Simulation summary

Compound  System  Method  Remark  Result
a-InGaZnO (In:Ga:Zn = 4:2:3)  O atom (neighbours Ga at 1.93 Å (which has 4 O), Zn at 1.94 Å (3 O), Zn at 2.00 Å (4 O), Zn at 2.16 Å (4 O); 2.61 Å from the defect) at an O vacancy (charge +2; the missing O was bonded to 2 In and 2 Zn; nearest metals Zn at 2.3 Å, In at 2.5 Å, Zn at 2.6 Å, In at 3.1 Å and In at 3.3 Å)  r²SCAN  such values missed their lab check; a learned potential made the glass  nuclear quadrupole coupling constant C_Q of ¹⁷O 1.98 MHz; asymmetry ηQ of the quadrupole coupling tensor 0.52
a-InGaZnO (In:Ga:Zn = 3:1:2)  O atom (bonded to 1 In and 3 Zn; 3.24 Å from the defect) at interstitial H (charge +1; as a hydroxyl; nearest metals Zn at 2.5 Å, In at 2.7 Å, Ga at 2.8 Å, Ga at 3.0 Å and In at 3.1 Å)  HSE06 on r2SCAN geometries  such values missed their lab check; a learned potential made the glass; the structure isn't a minimum in HSE06  nuclear quadrupole coupling constant C_Q of ¹⁷O 2.11 MHz
amorphous In-Ga-Zn oxide (In:Ga:Zn = 2:1:2)  O atom (bonded to 1 In and 3 Zn at 1.92 to 2.05 Å), defect-free, quenched sample 1  r2SCAN with semicore states  such values missed their lab check; a learned potential made the glass  nuclear quadrupole coupling constant C_Q of ¹⁷O 1.56 MHz
a-InGaZnO (In:Ga:Zn = 10:1:1)  O atom (bonded to 4 In; 1.57 Å from the defect) at interstitial H (charge -1; as a hydroxyl; nearest metals In at 2.6 Å, In at 2.7 Å, In at 2.7 Å, In at 2.8 Å and In at 2.9 Å)  LAK on r2SCAN geometries  such values missed their lab check; a learned potential made the glass; it may ionize in a larger cell; metals trap two of the electrons, and in HSE06 such forms are almost never as stable as charge +1  nuclear quadrupole coupling constant C_Q of ¹⁷O -2.58 MHz
a-InGaZnO (In:Ga:Zn = 1:2:1)  O atom (bonded to 1 In, 2 Ga and 1 Zn; 3.33 Å from the defect) at an O vacancy (charge 0; the missing O was bonded to 1 In and 2 Ga; nearest metals In at 1.6 Å, Ga at 1.7 Å, Ga at 2.9 Å, In at 3.1 Å and Zn at 3.4 Å)  r²SCAN  such values missed their lab check; a learned potential made the glass; includes a lasting rearrangement of the glass  nuclear quadrupole coupling constant C_Q of ¹⁷O -1.72 MHz; asymmetry ηQ of the quadrupole coupling tensor 0.81
amorphous In-Ga-Zn oxide (In:Ga:Zn = 1:3:2)  O atom (neighbours Ga at 1.87 Å (which has 5 O), Ga at 1.90 Å (4 O), Zn at 1.98 Å (4 O); 3.96 Å from the defect) at an O vacancy (charge +2; the missing O was bonded to 1 In, 1 Ga and 1 Zn; nearest metals In at 2.2 Å, Ga at 2.5 Å, Zn at 2.7 Å, Zn at 3.0 Å and Ga at 3.8 Å)  HSE06 on r2SCAN geometries  such values missed their lab check; a learned potential made the glass; includes a lasting rearrangement of the glass  nuclear quadrupole coupling constant C_Q of ¹⁷O 5.11 MHz; asymmetry ηQ of the quadrupole coupling tensor 0.27
amorphous In-Ga oxide (In:Ga = 1:5)  O atom (bonded to 3 Ga; 2.95 Å from the defect) at interstitial H (charge -1; as H on metal; nearest metals Ga at 1.5 Å, Ga at 2.5 Å, In at 2.5 Å, Ga at 3.0 Å and Ga at 3.2 Å)  LAK on r2SCAN geometries  such values missed their lab check; a learned potential made the glass; usually not the lowest form at this charge; includes a lasting rearrangement of the glass  nuclear quadrupole coupling constant C_Q of ¹⁷O 5.10 MHz
a-InGaZnO (In:Ga:Zn = 1:3:6)  O atom (bonded to 1 In, 1 Ga and 1 Zn; 3.63 Å from the defect) at an O vacancy (charge +2; the missing O was bonded to 1 In and 2 Zn; nearest metals In at 2.1 Å, Zn at 2.3 Å, Zn at 3.0 Å, Ga at 3.3 Å and Zn at 3.4 Å)  LAK on r2SCAN geometries  such values missed their lab check; a learned potential made the glass; the sign means little, as η is near 1  nuclear quadrupole coupling constant C_Q of ¹⁷O -4.28 MHz
melt-quenched amorphous InGaZnO4 (quench rate 3 K/ps)  O atom (neighbours Ga at 1.80 Å (which has 4 O), Ga at 1.85 Å (4 O), In at 2.16 Å (6 O); 3.65 Å from the defect) at an O vacancy holding one H (charge +1; as H on metal; the missing O was bonded to 1 In, 1 Ga and 2 Zn; nearest metals Zn at 1.8 Å, In at 2.2 Å, Zn at 2.3 Å, Zn at 3.0 Å and Ga at 3.1 Å)  LAK on r2SCAN geometries  such values missed their lab check; a learned potential made the glass  nuclear quadrupole coupling constant C_Q of ¹⁷O 4.90 MHz; asymmetry ηQ of the quadrupole coupling tensor 0.39
amorphous In-Ga-Zn oxide (In:Ga:Zn = 2:1:1)  O atom (bonded to 2 In and 1 Zn; 2.73 Å from the defect) at an O vacancy (charge +2; the missing O was bonded to 3 In and 1 Zn; nearest metals In at 2.2 Å, In at 2.2 Å, In at 2.4 Å, Zn at 2.9 Å and In at 3.6 Å)  LAK on r2SCAN geometries  such values missed their lab check; a learned potential made the glass; includes a lasting rearrangement of the glass  nuclear quadrupole coupling constant C_Q of ¹⁷O 3.04 MHz
indium gallium oxide (amorphous, 1 In per 1 Ga)  O atom (bonded to 3 In and 1 Ga; 3.04 Å from the defect) at interstitial H (charge -1; as H on metal; nearest metals In at 1.9 Å, In at 2.3 Å, In at 2.7 Å, In at 3.2 Å and Ga at 3.4 Å)  r²SCAN  such values missed their lab check; a learned potential made the glass; usually not the lowest form at this charge  nuclear quadrupole coupling constant C_Q of ¹⁷O 1.50 MHz; asymmetry ηQ of the quadrupole coupling tensor 0.86
a-InGaZnO (In:Ga:Zn = 2:3:1)  O atom (bonded to 3 In and 1 Zn; 3.89 Å from the defect) at interstitial H (charge +1; as a hydroxyl; nearest metals Ga at 2.6 Å, In at 2.6 Å, Ga at 2.7 Å, In at 2.8 Å and In at 3.0 Å)  LAK on r2SCAN geometries  such values missed their lab check; a learned potential made the glass  nuclear quadrupole coupling constant C_Q of ¹⁷O 1.84 MHz